{"formula": "CHCHCHCHCCHCH* → CHCHCCHCCHCH* + H*, Al/Cu-terminated η2-CuAl(001), axes b < c < a", "xc": "optB88-vdW//rev-vdW-DF2", "remark": "the same calculation in rev-vdW-DF2 missed its lab check", "activation barrier from the adsorbed reactant [eV]": 1.03}
{"formula": "a-In–Ga–Zn–O with cation ratio In:Ga:Zn = 1:3:6", "case": "Zn atom (bonded to 4 O; 3.63 Å from the defect) at interstitial H (charge -1; as a hydroxyl; nearest metals Zn at 2.4 Å, Ga at 2.4 Å, Zn at 2.5 Å, Zn at 2.6 Å and Ga at 2.6 Å)", "xc": "r²SCAN", "remark": "such values missed their lab check; a learned potential made the glass; metals trap two of the electrons, and in HSE06 such forms are almost never as stable as charge +1; includes a lasting rearrangement of the glass", "quadrupole coupling C_Q of ⁶⁷Zn [MHz]": -14.4, "field-gradient asymmetry η": 0.58}
{"formula": "initially bare Al(100), after adsorbing 3.1 S per nm²", "case": "1.27 nm² cell", "xc": "r²SCAN+rVV10", "remark": "a rebuilt layer, which a real surface needn't reach", "number of broken back bonds in the cell": 4}
{"formula": "the aqueous cleavage of the Si-O bond of SiF3-OAl(OH)2(H2O) (a cluster model of a silicate of Al) by F⁻", "case": "3 further explicit waters, etchant at 1 mol/L, associative path", "xc": "ωB97M-V/SMD//B3LYP-D4", "remark": "this method missed its lab check; the change with temperature is unreliable; the metal has fewer neighbors than in many solids, so may react far more easily than its film; the metal may hold too few waters; forms with a further bridge, which can be much lower, were left out", "Gibbs energy barrier at 80 °C (largest rise from the reactants or any minimum reached first) [kJ/mol]": 30.7, "log10 of the Eyring rate per bond in s⁻¹ (80 °C, 1 mol/L of etchant)": 8.3}
{"formula": "C-type yttrium oxide", "case": "nearest-neighbor H_i–Zr_Y pair, C1-symmetric defect with net charge 0", "xc": "PBEsol at r²SCAN's lattice", "mean distance from H to 4 Y neighbours (for the defect's H) [Å]": 2.316}
{"formula": "an O vacancy near the interface of Al2O3/SiO2 on Si(001)", "case": "2.6 Å into the amorphous SiO2 from interface 4, the lower (001) face of Si against SiO2, at a site bonded to 2 Si", "xc": "TASK", "remark": "one site in one model; a metastable level in HSE06; the defect moves or rebonds away from this site; the same calculation in HSE06 missed its lab check", "transition level above valence band of Si (+2/+1) [eV]": 0.10}
{"formula": "Ba-substituted m-phase Hf0.5Zr0.5O2 (P21/c) with a Ba cation fraction of 6.25% and a compensating O-vacancy fraction of 3.12%", "case": "epitaxially strained to the (111) plane of the polar phase at -2% biaxial strain, in its own lowest-energy orientation, single Hf15Zr15Ba2O62 SQS", "xc": "r²SCAN+rVV10", "remark": "not checked against measurements", "energy relative to the polar Pca21 film [meV per formula unit]": 36.6}
{"formula": "the gas-phase protolysis Si(OCH3)4 + HI → SiI(OCH3)3 + CH3OH", "xc": "ωB97X-D3(BJ)", "reaction entropy at 298 K and 1 bar [J/(mol K)]": 17.0, "zero-point contribution to the reaction enthalpy [kJ/mol]": 11.3}
{"formula": "a-In–Ga–Zn–O with cation ratio In:Ga:Zn = 1:4:1", "case": "Ga atom (bonded to 4 O at 1.78 to 1.87 Å) (the lower in coupling of 2 such), quenched sample no. 5, free of defects", "xc": "r²SCAN", "remark": "such values missed their lab check; a learned potential made the glass", "quadrupole coupling C_Q of ⁷¹Ga [MHz]": -21.1, "field-gradient asymmetry η": 0.59}
{"formula": "rutile GeO2", "sg": "P42/mnm", "case": "Fe on Ge's site", "xc": "HSE", "distance from the Fe atom to its nearest neighbour, O (charge +1) [Å]": 1.83, "displacement of the Fe atom from the lattice site (charge +1) [Å]": 0.00, "distance from the Fe atom to its nearest neighbour, O (charge 0) [Å]": 1.86, "displacement of the Fe atom from the lattice site (charge 0) [Å]": 0.00, "distance from the Fe atom to its nearest neighbour, O (charge -1) [Å]": 1.96, "displacement of the Fe atom from the lattice site (charge -1) [Å]": 0.00}
{"formula": "amorphous In-Ga-Zn oxide (In:Ga:Zn = 3:2:1)", "case": "O atom (bonded to 3 In and 1 Ga; 2.94 Å from the defect) at interstitial H (charge -1; as H on metal; nearest metals In at 1.8 Å, Ga at 2.5 Å, Zn at 2.7 Å, In at 3.0 Å and Ga at 3.1 Å)", "xc": "r²SCAN", "remark": "not checked against measurements; a learned potential made the glass; usually not the lowest form at this charge; without the cell's charged background, about 0.2 eV higher per unit of positive charge; with the core hole its sign may differ", "initial-state O 1s binding-energy shift (relative to its element's mean in the defect-free film) [eV]": 0.09, "initial-state O 1s binding-energy shift (relative to the same atom without the defect) [eV]": -0.22}
{"formula": "hydroxylated monoclinic HfO2(-111), with 2.3 terminal OH and 2.3 bridging OH per nm²", "case": "one impact of a neutral 50 eV Ar atom, incident along the normal, aimed at a point 0.1 Å from the highest Hf atom, on a line that passes 1.78 Å from O 0.7 Å below the top and 0.10 Å from Hf 1.7 Å below the top, slab at 0 K", "xc": "r²SCAN molecular dynamics", "remark": "not checked against measurements; the pseudopotentials make the closest collision's repulsion too high; a longer run might end differently; one trajectory, not a mean", "number of the slab's bonds left broken": 0.00}
{"formula": "Rh(acac)(CO)2 adsorbed on Rh(211) precovered with 7.3 CO per nm²", "case": "1.78 nm² cell, acac: acetylacetonate", "xc": "rev-vdW-DF2", "shortest bond from adsorbate Rh to surface Rh [Å]": 2.63, "shortest bond from adsorbate O to surface Rh [Å]": 2.21, "shortest bond from adsorbate C to surface Rh [Å]": 1.93, "longest C-C bond length within the adsorbate [Å]": 1.50, "longest Rh-O bond length within the adsorbate [Å]": 2.16, "longest C-O bond length within the adsorbate [Å]": 1.30}
{"formula": "clean Ru(0001) surface", "case": "band of the antisymmetric deformation of CH3 bonded to N (the lower in wavenumber of 2 such; 2 modes per cell) at the reacting site after the step Ti(NMe2)4 → Ti(NMe2)3* + NMe2*, cell area 1.0 nm²", "xc": "r²SCAN+rVV10", "remark": "such values missed their lab check in r2SCAN+rVV10; the product may have lower forms", "harmonic wavenumber of the band's lowest mode [cm-1]": 1361, "harmonic wavenumber of the band's highest mode [cm-1]": 1392}
{"formula": "a-Ga-Zn-O (cation ratio Ga:Zn = 1:1)", "case": "O atom (bonded to 1 Ga and 2 Zn; 3.89 Å from the defect) at an O vacancy holding two H (charge +2; as one H on metal and a hydroxyl; the missing O was bonded to 2 Ga and 1 Zn; nearest metals Ga at 1.9 Å, Ga at 1.9 Å, Ga at 3.5 Å, Zn at 3.8 Å and Ga at 3.8 Å)", "xc": "r²SCAN", "remark": "such values missed their lab check; a learned potential made the glass; includes a lasting rearrangement of the glass", "quadrupole coupling C_Q of ¹⁷O [MHz]": 5.71, "field-gradient asymmetry η": 0.63}
{"formula": "lone Sc adatom on a suspended h-BN sheet, one layer thick, with a tetravacancy of one N and its three neighbours, its 6 edge atoms each saturated with one H", "xc": "HSE06+rVV10 on r²SCAN+rVV10 geometries", "remark": "the same calculation in r2SCAN+rVV10 missed its lab check; a lower state that displaces an atom of the sheet isn't counted", "binding energy (at its deepest site, against the free atom, positive if bound) [eV]": 0.37, "energy relative to an adatom on the pristine sheet (at its deepest site) [eV]": -0.08}